Tl2NiCl5 (I4mm) by MACE-MPA-0 (machine-learned potential) -> volume per atom 30.1 Å³/atom
Ti4CoHg (P4/mmm) by MACE-MPA-0 (machine-learned potential) -> volume per atom 16.4 Å³/atom
TaRhNi2 (P4/mmm) by PET-OMat-S (machine-learned potential) -> volume per atom 13.2 Å³/atom
MnBAsO (Pmc2_1), at 3 GPa by GGA-PBEsol -> volume per atom 12.6 Å³/atom